[optB88-vdW] rock-salt calcium sulphide in Fm-3m, #225, under biaxial strain of +0.75% in the (001) plane: hole effective mass (harmonic mean over directions) = 0.506 m_0, E_strain = 1.060 meV/atom, average in-plane stress (tensile positive) = 1.098 GPa
[DFT-LDA] stannous oxide (SnO) in Cmc2_1, #36: hole effective mass (harmonic mean over directions) = 0.896 m_0
[DFT (PBE)] Ti4N4SO in Cm, #8, +2.25% shear, axes [001] and [010]: hole effective mass (harmonic mean over directions) = 3.285 m_0
[DFT-LDA] WMoSe4 in P-6m2, #187, under biaxial strain of +1% in the (0001) plane: hole effective mass (harmonic mean over directions) = 0.826 m_0, E_strain = 2.615 meV/atom, average in-plane stress (tensile positive) = 2.275 GPa
[DFT-LDA] LaScO3 in P3m1: hole effective mass (harmonic mean over directions) = 2.093 m_0
[DFT (PBE)] Ge2HfTiO6 in Fm-3m (remark: doubtful): hole effective mass (harmonic mean over directions) = 1.535 m_0
[DFT (PBEsol)] CsAu2Cl3 in Cmcm (remark: doubtful): hole effective mass (harmonic mean over directions) = 0.856 m_0
[DFT-LDA] gallium orthophosphate (GaPO4) in I-4, #82, +3.6% strain along [110], no Poisson relaxation (remark: doubtful): hole effective mass (harmonic mean over directions) = 4.195 m_0
[DFT-LDA] B1 cesium bromide (remark: doubtful): hole effective mass (harmonic mean over directions) = 1.532 m_0
[r²SCAN+D3(BJ)] MgSn5O6 in P4mm, #99, under biaxial strain of -0.8% in the (001) plane: hole effective mass (harmonic mean over directions) = 1.175 m_0, E_strain = 1.526 meV/atom, average in-plane stress (tensile positive) = -1.597 GPa
[r2SCAN meta-GGA] potassium germanium iodide (KGeI3) in R3m, #160, in the TlGeI3 lattice: hole effective mass (harmonic mean over directions) = 0.190 m_0
[PBE+D3(BJ)] bismuth(III) selenide (Bi2Se3) in Pnma, #62 (remark: doubtful): hole effective mass (harmonic mean over directions) = 0.325 m_0; vs measured: Bi2Se3 (R-3m): hole mass = 0.12 m_e
[PBE+D3] Al4Sb3P in P-43m, #215, +2% [111] uniaxial strain: hole effective mass (harmonic mean over directions) = 0.194 m_0, E_strain = 3.159 meV/atom, uniaxial stress (tension positive) = 2.031 GPa
[r2SCAN meta-GGA] In4Te2SeS in P3m1, #156, under biaxial strain of +1.5% in the (0001) plane: hole effective mass (harmonic mean over directions) = 0.127 m_0
[DFT (PBE)] CsAlSeTe in Fmmm, #69, +3% [010] uniaxial strain (remark: doubtful): hole effective mass (harmonic mean over directions) = 0.640 m_0
[rev-vdW-DF2] AlBN2 in Pmm2, #25 (remark: doubtful): hole effective mass (harmonic mean over directions) = 1.090 m_0
[RPBE] Pb2TiSnO6 in P4mm, #99: hole effective mass (harmonic mean over directions) = 0.692 m_0
[DFT (PBEsol)] Cu4In3AlO8 in P2/m, #10, +1% strain along [001], no Poisson relaxation (remark: doubtful): hole effective mass (harmonic mean over directions) = 3.085 m_0
[DFT-LDA] Sc2Ge2Te5 in P-3m1, #164: hole effective mass (harmonic mean over directions) = 1.060 m_0
[r2SCAN meta-GGA] Sc5GaN6 in P-3m1, #164: hole effective mass (harmonic mean over directions) = 0.594 m_0, G_VRH = 140.4 GPa, E_VRH = 346.1 GPa, single-crystal elastic constant C11 = 431.6 GPa, single-crystal elastic constant C12 = 123.6 GPa
[PBE+D3(BJ)] stannic oxide (SnO2) in P6_3/mmc, #194 (remark: doubtful): hole effective mass (harmonic mean over directions) = 2.932 m_0
[rev-vdW-DF2] Li2Nb4O11 in C2/m, #12, external pressure of 12 GPa (remark: doubtful): hole effective mass (harmonic mean over directions) = 3.561 m_0
[DFT (PBE)] α-quartz silicon dioxide, +1% [11-20] uniaxial strain (remark: doubtful): hole effective mass (harmonic mean over directions) = 3.382 m_0
[rSCAN] SrFe2P4O14 in P-1, #2, under biaxial strain of +3% in the (001) plane (remark: not the ground state): hole effective mass (harmonic mean over directions) = 1.831 m_0, maximum site-projected spin moment = 4.208 Bohr magnetons
[DFT (PBEsol)] zirconium oxysulfide (ZrOS) in F-43m, #216: hole effective mass (harmonic mean over directions) = 0.571 m_0
[DFT (PBEsol)] LiSbO2 in C2/c, #15 (remark: doubtful): hole effective mass (harmonic mean over directions) = 1.093 m_0
[DFT (PBE)] Zr3Si3N8 in R3, #146, -1% [0001] uniaxial strain: hole effective mass (harmonic mean over directions) = 1.873 m_0, E_strain = 1.166 meV/atom, uniaxial stress (tension positive) = -3.051 GPa
[r²SCAN+D3(BJ)] KBiHf2O6 in C2/m, #12: hole effective mass (harmonic mean over directions) = 0.723 m_0
[DFT (PBEsol)] Ta2NbVO10 in Pm, #6: hole effective mass (harmonic mean over directions) = 1.913 m_0
[DFT (PBE)] InGaO3 in Cm, #8, under biaxial strain of +3% in the (100) plane (remark: doubtful): hole effective mass (harmonic mean over directions) = 2.379 m_0
[PBE+D3(BJ)] Hf3PtS8 in P2/m, #10: hole effective mass (harmonic mean over directions) = 0.606 m_0, G_VRH = 22.22 GPa, E_VRH = 55.87 GPa, Poisson's ratio (Hill) = 0.257
[DFT (PBEsol)] AlBAs2 in I2_12_12_1, #24, -1% [001] uniaxial strain: hole effective mass (harmonic mean over directions) = 0.292 m_0, E_strain = 0.554 meV/atom, uniaxial stress (tension positive) = -0.978 GPa